First-principles data

formula & symmetry & system & theory & remark & result \\
\hline
Sn(NMe2)4 adsorbed on Si0.5Ge0.5(100), with OH on each dimer's Si and H on its Ge, on alternate sides of the row & - & not dissociated, surface concentration 0.82E14 cm-2 & r2SCAN+rVV10 & one random arrangement of the alloy; at best metastable, as a reacted form is lower in r2SCAN+rVV10 & net Bader charge of the adsorbate 0.11 e; vacuum-level change caused by the adsorbate -0.57 eV \\
amorphous In-Ga-O with In:Ga = 1:1 & - & In atom (bonded to 5 O; to 6 O without the defect; 2.72 Å from the defect) at an O vacancy (charge 0; the missing O was bonded to 2 In and 1 Ga; nearest metals Ga at 1.5 Å, In at 1.7 Å, In at 2.7 Å, Ga at 3.1 Å and Ga at 3.2 Å) & LAK on r2SCAN geometries & such values missed their lab check, which had only other elements; a learned potential made the glass & C_Q (e²qQ/h) of ¹¹⁵In 332 MHz \\
bare Si(100), with buckled dimers (p(2×2)) & - & surface Si atom (bonded to 3 Si, and to O of the adsorbate; 0.4 Å below the adsorbate-free surface's top heavy atom) beside intact adsorbed SiMe3(OH), coverage 0.85 per nm² & r2SCAN ΔSCF on r2SCAN+rVV10 geometries & its lab check passed, but had no case like this; at best metastable, as a reacted form is lower & silicon 2p3/2 ionisation energy referred to the adsorbate-free surface's vacuum level after calibration against a single measured line 105.25 eV; E$_B$(Si 2p3/2) − E$_B$(substrate Si 2p3/2) 1.00 eV; initial-state component of the Si 2p3/2 binding energy shift with respect to the substrate line 0.85 eV; screening component of the substrate-referenced silicon 2p3/2 binding-energy shift 0.15 eV \\
reduced-density amorphous InGaZnO$_4$ (ρ = 4.75 g cm⁻³) & - & O atom (bonded to 2 Ga and 1 Zn; 3.77 Å from the defect) at an O vacancy holding one H (charge +1; as H on metal; the missing O was bonded to 2 In and 1 Zn; nearest metals In at 2.1 Å, Zn at 2.5 Å, In at 2.6 Å, Zn at 2.9 Å and Zn at 3.7 Å) & LAK on r2SCAN geometries & such values missed their lab check; a learned potential made the glass & ¹⁷O quadrupole coupling constant (C_Q) 4.22 MHz \\
3C-SiC & F-43m & Gd on C's site, charge +3, Gd relaxed off the site & r2SCAN & - & on-site force constant of Gd along the softest direction 8.4 eV/Å²; intermediate principal on-site spring constant k$_{mid}$ of gadolinium 20.0 eV/Å²; Gd self-force constant along the stiffest principal axis 31.7 eV/Å² \\
quartz (O$_2$Si) & P3$_2$21 & Au on the Si site, charge -2, spin 1/2, about C1 symmetry, nucleus: Si with 4 O at 1.56 to 1.65 Å, 3.35 Å from the atom with the most spin & r2SCAN on HSE06 geometries & - & spin-up minus spin-down electron count in the atom's Voronoi cell 0.007 electrons \\
OZn & - & Al on the Zn site, q = +1 & PBEsol & - & on-site force constant of Al along the softest direction 22.3 eV/Å²; intermediate principal on-site spring constant k$_{mid}$ of aluminum 23.4 eV/Å²; Al self-force constant along the stiffest principal axis 23.4 eV/Å² \\
conversion of surface-bound SiCl$_3$OC(CH$_3$)(CHC(CH$_3$)(O)) to surface-bound SiCl$_2$OC(CH$_3$)(CHC(CH$_3$)(O)) plus one Cl adatom on the silicon-terminated (011) face of IrSi (b the shortest axis, c the longest) & - & - & rev-vdW-DF2 & - & breaking Si-Cl bond distance at the TS 2.33 Å; ν$_{imag}$ of the transition state (magnitude, slab frozen) 123 cm⁻¹; net Bader charge of the adsorbate at the transition state -1.65 e; ZPE(TS) − ZPE(reactant state) -0.02 eV \\
polar orthorhombic (Pca21) HfO2 with Sn on 3.12% of the cation sites and uncompensated vacancies on 3.12% of the O sites & - & stress-free, one quasi-random Hf31SnO62 cell, uniform polarization reversal with the polar and spacer layers swapping roles & r2SCAN & the same calculation in r2SCAN+rVV10 missed its lab check; another path to the same state is lower; real films switch at far lower fields & ideal coercive field from the steepest point of the switching energy profile, forward 12.4 MV/cm; intrinsic coercive field from max. dE/dP along the path, backward switching 13.4 MV/cm \\
the reaction Al(C2H5)3* + IrF6* → Al(C2H5)3F* + IrF5* on Al/Ir-terminated IrAl(110) & - & - & harmonic transition-state theory on rev-vdW-DF2 & this method missed its lab check on barriers; a bond is so stretched that an adsorbate may be little more than its pieces; the surface itself rearranges; the barrier may be far too high, as the path may not begin at the reactant's lowest pose; only an estimate, as no saddle converged & common logarithm of the rate constant of the forward reaction in s⁻¹ per site, at 200 °C and unit coverages 3.9; common logarithm of the rate constant of the forward reaction in s⁻¹ per site, at 300 °C and unit coverages 5.2; common logarithm of the rate constant of the forward reaction in s⁻¹ per site, at 400 °C and unit coverages 6.2 \\
amorphous HfO2 with 6.7 OH per nm², carrying the product of O-H* + RuO4 → O-RuO3(OH)* & - & H2 adsorbed, 1.19 nm² cell, gas at 10 Pa & transition-state theory on rev-vdW-DF2//r2SCAN+rVV10 & not checked against measurements; one patch of a glass that a learned potential made & log10(θ) at adsorption-desorption equilibrium for the intact molecule, 250 °C, reactions ignored -7.2 \\
MoSi2 & I4/mmm & C11b structure, in tension along [101], other stresses relaxed & r2SCAN & past the first instability in r2SCAN & smallest Christoffel matrix eigenvalue ρv² over all directions at 12.5% tensile strain 63.0 GPa \\